Computed values

compound, case, functional, remark, ¹⁷O quadrupolar coupling constant C_Q [MHz], quadrupolar asymmetry parameter η_Q
amorphous InGaZnO4 of low density (5.53 g/cm³), "O atom (bonded to 2 In and 1 Zn; 2.95 Å from the defect) at an O vacancy (charge 0; the missing O was bonded to 1 In, 1 Ga and 2 Zn; nearest metals Ga at 1.6 Å, Zn at 1.8 Å, In at 2.2 Å, Zn at 2.6 Å and Ga at 3.5 Å)", DFT (r2SCAN), such values missed their lab check; a learned potential made the glass, 5.08, 0.75